Calculated properties

We ran LDA on t-phase ZrO<sub>2</sub> (space group P42/nmc) with 6.25 cation% Lu and 6.25 cation% Nb (stress-free, one quasi-random Zr28Lu2Nb2O64 cell) (remark: not checked against measurements) and found that its average high-frequency dielectric constant ε<sub>∞</sub> is 5.62. When m-HfO<sub>2</sub> (space group P21/c) with substitutional Al at 6.25% of cation sites and F at 3.12% of anion sites (stress-free, one quasi-random Hf30Al2O62F2 cell) is calculated with PBEsol (remark: not checked against measurements), the average high-frequency dielectric constant ε<sub>∞</sub> is 4.80. We ran LDA on tetragonal (P42/nmc) Hf<sub>0.5</sub>Zr<sub>0.5</sub>O<sub>2</sub>:La with La at a cation-site fraction of 6.25% and compensating V_O at an O-site fraction of 1.56% (clamped to the polar phase's (111) plane at -3% biaxial strain, in its own lowest orientation, one quasi-random Hf15Zr15La2O63 cell) (remark: not checked against measurements; the tetragonal cell is distorted, and is tetragonal only on average) and found that its average high-frequency dielectric constant ε<sub>∞</sub> is 5.14. We ran HSE06 on t-phase (P42/nmc) HfO<sub>2</sub> with an uncompensated O-vacancy concentration of 3.12% of O sites (stress-free, Hf32O62 cell) (remark: not checked against measurements) and found that its average high-frequency dielectric constant ε<sub>∞</sub> is 4.77. We ran HSE06 on monoclinic (P21/c) Hf0.75Zr0.25O2 with Ba on 3.12% of the cation sites and compensating vacancies on 1.56% of the O sites (stress-free, one quasi-random Hf23Zr8BaO63 cell) (remark: not checked against measurements) and found that its average high-frequency dielectric constant ε<sub>∞</sub> is 4.31. When tetragonal (P42/nmc) HfO2 with Ba on 6.25% of the cation sites and compensating vacancies on 3.12% of the O sites (clamped to the polar phase's (001) plane at +2% biaxial strain, in its own lowest orientation, one quasi-random Hf30Ba2O62 cell) is calculated with r²SCAN+rVV10 (remark: not checked against measurements; the tetragonal cell is distorted, and is tetragonal only on average), the average high-frequency dielectric constant ε<sub>∞</sub> is 4.62. When tetragonal (P42/nmc) Hf<sub>0.5</sub>Zr<sub>0.5</sub>O<sub>2</sub>:Sc with Sc at a cation-site fraction of 18.8% and compensating V_O at an O-site fraction of 4.69% (stress-free, one quasi-random Hf13Zr13Sc6O61 cell) is calculated with PBEsol (remark: not checked against measurements; the tetragonal cell is distorted, and is tetragonal only on average; nearer to cubic than to tetragonal), the average high-frequency dielectric constant ε<sub>∞</sub> is 5.26. We ran LDA on polar orthorhombic (Pca21) Hf0.5Zr0.5O2 with Ge on 6.25% of the cation sites and Ti on 6.25% of the cation sites (stress-free, one quasi-random Hf14Zr14Ge2Ti2O64 cell) (remark: not checked against measurements) and found that its average high-frequency dielectric constant ε<sub>∞</sub> is 5.43. We ran PBEsol on silicon-doped tetragonal-phase HfO<sub>2</sub> (P42/nmc), doping level 6.25% of cation sites (clamped to the polar phase's (111) plane at -3% biaxial strain, in its own lowest orientation, one quasi-random Hf30Si2O64 cell) (remark: not checked against measurements; the tetragonal cell is distorted, and is tetragonal only on average) and found that its average high-frequency dielectric constant ε<sub>∞</sub> is 4.95. We ran HSE06 on Sr-doped m-ZrO<sub>2</sub> (P21/c, 6.25% cation substitution, 3.12% of O sites vacant for charge compensation, dopants filling successive cation planes normal to the polar-phase c axis) (stress-free, Zr30Sr2O62 cell) (remark: not checked against measurements) and found that its average high-frequency dielectric constant ε<sub>∞</sub> is 4.40. When tetragonal (P42/nmc) ZrO<sub>2</sub>:Sr with Sr at a cation-site fraction of 6.25% and compensating V_O at an O-site fraction of 3.12% (stress-free, one quasi-random Zr30Sr2O62 cell) is calculated with r²SCAN+rVV10 (remark: not checked against measurements), the average high-frequency dielectric constant ε<sub>∞</sub> is 4.99. When polar Pca2₁ ZrO<sub>2</sub> containing Be on 3.12% of cation sites together with compensating O-site vacancies on 1.56% of O sites (stress-free, one quasi-random Zr31BeO63 cell) is calculated with HSE06 (remark: not checked against measurements), the average high-frequency dielectric constant ε<sub>∞</sub> is 4.60.